Crystal, Symmetry, Case, Theory, Remark, Result
B2CS, I-42d, holes, r2SCAN + spin-orbit coupling, -, maximum PF/τ at 600 K with a Seebeck coefficient of at least 100 μV/K in magnitude 27 ×10¹⁰ W/(m K² s)
AgTaF₆, "P4₂/mcm, no. 132", electron carriers, r2SCAN + spin-orbit coupling, "The electrons are so heavy that they may hop rather than move in bands, which the calculation assumes", maximum PF/τ at 300 K 3.5 ×10¹⁰ W/(m K² s); maximum PF/τ at 600 K 4.2 ×10¹⁰ W/(m K² s); maximum PF/τ at 900 K 3.5 ×10¹⁰ W/(m K² s)
HgZnO2, R-3m, holes, r2SCAN + spin-orbit coupling, "The undoped crystal's own electrons and holes change the coefficient by 10 μV/K or more up to 10¹⁸ per cm³ at 900 K, and the second set's often at heavier doping and lower temperature too. Those values hang on the gap, and on giving electrons and holes the same relaxation time. r2SCAN usually makes a gap too narrow. HSE06 gives these bands a gap of 2.28 eV", maximum PF/τ at 300 K 55 ×10¹⁰ W/(m K² s); maximum PF/τ at 600 K 100 ×10¹⁰ W/(m K² s); maximum PF/τ at 900 K 130 ×10¹⁰ W/(m K² s)
BaMg2O3, Immm, holes, r2SCAN + spin-orbit coupling, -, maximum PF/τ at 300 K with a Seebeck coefficient of at least 100 μV/K in magnitude 6.0 ×10¹⁰ W/(m K² s)
ScInSe₂, "R3m, no. 160", electron carriers, r2SCAN + spin-orbit coupling, "The undoped crystal's own electrons and holes change the coefficient by 10 μV/K or more up to 10¹⁹ per cm³ at 300 K, up to 10²⁰ at 600 K and up to 10²⁰ at 900 K, and the second set's often at heavier doping and lower temperature too. Those values hang on the gap, and on giving electrons and holes the same relaxation time. r2SCAN usually makes a gap too narrow. HSE06 gives these bands a gap of 0.36 eV", maximum PF/τ at 300 K 13 ×10¹⁰ W/(m K² s); maximum PF/τ at 600 K 33 ×10¹⁰ W/(m K² s); maximum PF/τ at 900 K 51 ×10¹⁰ W/(m K² s)
CdSnAsP, "Cc, no. 9", p-type conduction, HSE06 + spin-orbit coupling, -, maximum PF/τ at 300 K with a Seebeck coefficient of at least 100 μV/K in magnitude 7.6 ×10¹⁰ W/(m K² s); maximum PF/τ at 600 K with a Seebeck coefficient of at least 100 μV/K in magnitude 29 ×10¹⁰ W/(m K² s)
ThCu₂Si₂, "I4/mmm, no. 139", electron carriers, r2SCAN + spin-orbit coupling, "The undoped crystal's own electrons and holes change the coefficient by 10 μV/K or more up to 10²¹ per cm³ at 300 K, up to 10²¹ at 600 K and up to 10²¹ at 900 K, and the second set's often at heavier doping and lower temperature too. Those values, of which some even have their sign reversed, hang on the overlap, and on giving electrons and holes the same relaxation time. r2SCAN can close a real gap", maximum PF/τ at 300 K 0.077 ×10¹⁰ W/(m K² s); maximum PF/τ at 600 K 0.35 ×10¹⁰ W/(m K² s); maximum PF/τ at 900 K 2.1 ×10¹⁰ W/(m K² s)
BaTi2O5, C2, holes, r2SCAN + spin-orbit coupling, -, maximum PF/τ at 300 K 5.9 ×10¹⁰ W/(m K² s); maximum PF/τ at 600 K 8.9 ×10¹⁰ W/(m K² s); maximum PF/τ at 900 K 13 ×10¹⁰ W/(m K² s)
Ba₄SnF₁₀, "I4/m, no. 87", electron carriers, r2SCAN + spin-orbit coupling, -, maximum PF/τ at 300 K 8.9 ×10¹⁰ W/(m K² s); maximum PF/τ at 600 K 11 ×10¹⁰ W/(m K² s); maximum PF/τ at 900 K 9.8 ×10¹⁰ W/(m K² s)
Mg₂ZrO₄, "C2/m, no. 12", p-type conduction, r2SCAN + spin-orbit coupling, -, maximum PF/τ at 300 K 13 ×10¹⁰ W/(m K² s); maximum PF/τ at 600 K 41 ×10¹⁰ W/(m K² s); maximum PF/τ at 900 K 58 ×10¹⁰ W/(m K² s)
Ca2Sn, Pnma, holes, r2SCAN + spin-orbit coupling, "The undoped crystal's own electrons and holes change the coefficient by 10 μV/K or more up to 10¹⁹ per cm³ at 600 K and up to 10²⁰ at 900 K, and the second set's often at heavier doping and lower temperature too. Those values, of which some even have their sign reversed, hang on the gap, and on giving electrons and holes the same relaxation time. r2SCAN usually makes a gap too narrow. HSE06 gives these bands a gap of 0.37 eV", maximum PF/τ at 300 K 4.1 ×10¹⁰ W/(m K² s); maximum PF/τ at 600 K 9.7 ×10¹⁰ W/(m K² s); maximum PF/τ at 900 K 14 ×10¹⁰ W/(m K² s)
CsSmS2, R-3m, electrons, HSE06, -, maximum PF/τ at 300 K 11 ×10¹⁰ W/(m K² s); maximum PF/τ at 600 K 31 ×10¹⁰ W/(m K² s); maximum PF/τ at 900 K 54 ×10¹⁰ W/(m K² s)
Ag₂HgSiTe₄, "I4̄2m, no. 121", p-type conduction, HSE06 + spin-orbit coupling, -, maximum PF/τ at 300 K with a Seebeck coefficient of at least 100 μV/K in magnitude 4.8 ×10¹⁰ W/(m K² s); maximum PF/τ at 600 K with a Seebeck coefficient of at least 100 μV/K in magnitude 19 ×10¹⁰ W/(m K² s)
Cu₂CdSnTe₃Se, "Cm, no. 8", electron carriers, r2SCAN + spin-orbit coupling, "The undoped crystal's own electrons and holes change the coefficient by 10 μV/K or more up to 10¹⁹ per cm³ at 300 K, up to 10¹⁹ at 600 K and up to 10²⁰ at 900 K, and the second set's often at heavier doping and lower temperature too. Those values hang on the gap, and on giving electrons and holes the same relaxation time. r2SCAN usually makes a gap too narrow. HSE06 gives these bands a gap of 0.51 eV", maximum PF/τ at 300 K with a Seebeck coefficient of at least 100 μV/K in magnitude 2.3 ×10¹⁰ W/(m K² s); maximum PF/τ at 600 K with a Seebeck coefficient of at least 100 μV/K in magnitude 8.3 ×10¹⁰ W/(m K² s); maximum PF/τ at 900 K with a Seebeck coefficient of at least 100 μV/K in magnitude 16 ×10¹⁰ W/(m K² s)
thortveitite-type Sc₂Ge₂O₇, -, electron carriers, HSE06 + spin-orbit coupling, -, maximum PF/τ at 300 K with a Seebeck coefficient of at least 100 μV/K in magnitude 4.0 ×10¹⁰ W/(m K² s)
GeO, "Pca2₁, no. 29", electron carriers, r2SCAN + spin-orbit coupling, -, maximum PF/τ at 300 K 24 ×10¹⁰ W/(m K² s); maximum PF/τ at 600 K 66 ×10¹⁰ W/(m K² s); maximum PF/τ at 900 K 100 ×10¹⁰ W/(m K² s)
SrZnPF, P4/nmm, electrons, r2SCAN + spin-orbit coupling, -, maximum PF/τ at 300 K 4.3 ×10¹⁰ W/(m K² s); maximum PF/τ at 600 K 11 ×10¹⁰ W/(m K² s); maximum PF/τ at 900 K 17 ×10¹⁰ W/(m K² s)
LaAgZnAs2, P3m1, electrons, r2SCAN + spin-orbit coupling, "The undoped crystal's own electrons and holes change the coefficient by 10 μV/K or more up to 10¹⁸ per cm³ at 600 K and up to 10¹⁹ at 900 K, and the second set's often at heavier doping and lower temperature too. Those values hang on the gap, and on giving electrons and holes the same relaxation time. r2SCAN usually makes a gap too narrow. HSE06 gives these bands a gap of 0.71 eV", maximum PF/τ at 300 K with a Seebeck coefficient of at least 100 μV/K in magnitude 15 ×10¹⁰ W/(m K² s)
ordered In₀.₂₅Al₀.₇₅N, "Cm, no. 8", electron carriers, HSE06 + spin-orbit coupling, -, maximum PF/τ at 300 K 2.1 ×10¹⁰ W/(m K² s); maximum PF/τ at 600 K 5.8 ×10¹⁰ W/(m K² s); maximum PF/τ at 900 K 10 ×10¹⁰ W/(m K² s)
BaYAgSe₃, "Cmcm, no. 63", electron carriers, HSE06 + spin-orbit coupling, -, maximum PF/τ at 300 K 3.9 ×10¹⁰ W/(m K² s); maximum PF/τ at 600 K 11 ×10¹⁰ W/(m K² s); maximum PF/τ at 900 K 20 ×10¹⁰ W/(m K² s)
La₃NbO₇, "Cmcm, no. 63", p-type conduction, HSE06 + spin-orbit coupling, -, maximum PF/τ at 300 K 7.8 ×10¹⁰ W/(m K² s); maximum PF/τ at 600 K 16 ×10¹⁰ W/(m K² s); maximum PF/τ at 900 K 20 ×10¹⁰ W/(m K² s)
Bi2GeTe4, R-3m, holes, HSE06 + spin-orbit coupling, -, maximum PF/τ at 300 K with a Seebeck coefficient of at least 100 μV/K in magnitude 16 ×10¹⁰ W/(m K² s)
SrErCuS₃, "Cmcm, no. 63", p-type conduction, r2SCAN + spin-orbit coupling, -, maximum PF/τ at 300 K with a Seebeck coefficient of at least 100 μV/K in magnitude 9.3 ×10¹⁰ W/(m K² s)
CuAu-ordered GaSb₀.₅As₀.₅, -, p-type conduction, r2SCAN + spin-orbit coupling, "The undoped crystal's own electrons and holes change the coefficient by 10 μV/K or more up to 10¹⁹ per cm³ at 600 K and up to 10¹⁹ at 900 K, and the second set's often at heavier doping and lower temperature too. Those values, of which some even have their sign reversed, hang on the gap, and on giving electrons and holes the same relaxation time. r2SCAN usually makes a gap too narrow. HSE06 gives these bands a gap of 0.47 eV", maximum PF/τ at 300 K with a Seebeck coefficient of at least 100 μV/K in magnitude 4.3 ×10¹⁰ W/(m K² s); maximum PF/τ at 600 K with a Seebeck coefficient of at least 100 μV/K in magnitude 17 ×10¹⁰ W/(m K² s); maximum PF/τ at 900 K with a Seebeck coefficient of at least 100 μV/K in magnitude 39 ×10¹⁰ W/(m K² s)
BiRhS, "P2₁3, no. 198", p-type conduction, r2SCAN + spin-orbit coupling, "The undoped crystal's own electrons and holes change the coefficient by 10 μV/K or more up to 10¹⁹ per cm³ at 600 K and up to 10²⁰ at 900 K, and the second set's often at heavier doping and lower temperature too. Those values hang on the gap, and on giving electrons and holes the same relaxation time. r2SCAN usually makes a gap too narrow. HSE06 gives these bands a gap of 0.74 eV", maximum PF/τ at 300 K 16 ×10¹⁰ W/(m K² s); maximum PF/τ at 600 K 39 ×10¹⁰ W/(m K² s); maximum PF/τ at 900 K 54 ×10¹⁰ W/(m K² s)
Ta₂W₂O₁₁, "R3̄m, no. 166", electron carriers, r2SCAN + spin-orbit coupling, -, maximum PF/τ at 600 K with a Seebeck coefficient of at least 100 μV/K in magnitude 11 ×10¹⁰ W/(m K² s)
ScSeS, "C2/m, no. 12", electron carriers, HSE06 + spin-orbit coupling, -, maximum PF/τ at 300 K 6.9 ×10¹⁰ W/(m K² s); maximum PF/τ at 600 K 19 ×10¹⁰ W/(m K² s); maximum PF/τ at 900 K 32 ×10¹⁰ W/(m K² s)
NbCl4, C2/m, holes, HSE06 + spin-orbit coupling, "The holes are so heavy that they may hop rather than move in bands, which the calculation assumes", maximum PF/τ at 300 K 1.9 ×10¹⁰ W/(m K² s); maximum PF/τ at 600 K 1.0 ×10¹⁰ W/(m K² s); maximum PF/τ at 900 K 0.68 ×10¹⁰ W/(m K² s)
Ho2O2(SO4), C2/c, holes, r2SCAN + spin-orbit coupling, -, maximum PF/τ at 300 K 40 ×10¹⁰ W/(m K² s); maximum PF/τ at 600 K 50 ×10¹⁰ W/(m K² s); maximum PF/τ at 900 K 48 ×10¹⁰ W/(m K² s)
δ-Sb₂Te, -, p-type conduction, r2SCAN + spin-orbit coupling, "The undoped crystal's own electrons and holes change the coefficient by 10 μV/K or more up to 10¹⁹ per cm³ at 300 K, up to 10²⁰ at 600 K and up to 10²⁰ at 900 K, and the second set's often at heavier doping and lower temperature too. Those values, of which some even have their sign reversed, hang on the gap, and on giving electrons and holes the same relaxation time. r2SCAN usually makes a gap too narrow", maximum PF/τ at 300 K 14 ×10¹⁰ W/(m K² s); maximum PF/τ at 600 K 25 ×10¹⁰ W/(m K² s); maximum PF/τ at 900 K 26 ×10¹⁰ W/(m K² s)
CaAuSb, "P6₃/mmc, no. 194", electron carriers, r2SCAN + spin-orbit coupling, "The undoped crystal's own electrons and holes change the coefficient by 10 μV/K or more up to 10²⁰ per cm³ at 300 K, up to 10²⁰ at 600 K and up to 10²¹ at 900 K, and the second set's often at heavier doping and lower temperature too. Those values, of which some even have their sign reversed, hang on the overlap, and on giving electrons and holes the same relaxation time. r2SCAN can close a real gap", maximum PF/τ at 300 K 16 ×10¹⁰ W/(m K² s); maximum PF/τ at 600 K 49 ×10¹⁰ W/(m K² s); maximum PF/τ at 900 K 77 ×10¹⁰ W/(m K² s)
Ca3Ge2P4, P21/c, electrons, r2SCAN + spin-orbit coupling, "The undoped crystal's own electrons and holes change the coefficient by 10 μV/K or more up to 10¹⁸ per cm³ at 900 K, and the second set's often at heavier doping and lower temperature too. Those values hang on the gap, and on giving electrons and holes the same relaxation time. r2SCAN usually makes a gap too narrow. HSE06 gives these bands a gap of 1.37 eV", maximum PF/τ at 300 K 11 ×10¹⁰ W/(m K² s); maximum PF/τ at 600 K 29 ×10¹⁰ W/(m K² s); maximum PF/τ at 900 K 43 ×10¹⁰ W/(m K² s)